DFT results

r²SCAN gives a neutral cobalt-on-aluminum antisite defect (next to 8 Al and 4 Co) in Al5Co2 in P6_3/mmc, No. 194 (simulation box of 28 atoms) an average outward relaxation of the first-neighbor shell around the defect of -0.043 Å and a largest host-atom relaxation distance of 0.125 Å.

r²SCAN predicts that a neutral vacancy on the germanium sublattice (site 8 of 9) in Sn3Ge9Si2 in P1, No. 1 (simulation box of 28 atoms) has an average outward relaxation of the first-neighbor shell around the defect of -0.403 Å and a largest host-atom relaxation distance of 0.841 Å.

r²SCAN predicts that a neutral vacancy on the gallium sublattice in famatinite-type In0.75Ga0.25As (simulation box of 32 atoms) has an average outward relaxation of the first-neighbor shell around the defect of -0.214 Å and a largest host-atom relaxation distance of 0.217 Å.

r²SCAN gives a neutral Sn vacancy (site 5 of 6) in Sn6GeSi5 in P3m1 (36-atom cell) an average outward relaxation of the first-neighbor shell around the defect of -0.354 Å and a largest host-atom relaxation distance of 0.413 Å.

r²SCAN gives a neutral Rh-on-Ce antisite in Ce4Rh12Si in Im-3m (34-atom cell) an average outward relaxation of the first-neighbor shell around the defect of -0.135 Å and a largest host-atom relaxation distance of 0.185 Å.

r2SCAN+D3(BJ) gives a neutral Hf vacancy in Hf2PtS6 in P-3m1 (36-atom cell) an average outward relaxation of the first-neighbor shell around the defect of -0.015 Å and a largest host-atom relaxation distance of 0.163 Å.

r²SCAN predicts that a neutral vacancy on the selenium sublattice (site 3 of 3) in SnPb3Se4 in Pmn2_1, No. 31 (simulation box of 32 atoms) has an average outward relaxation of the first-neighbor shell around the defect of -0.138 Å and a largest host-atom relaxation distance of 0.495 Å.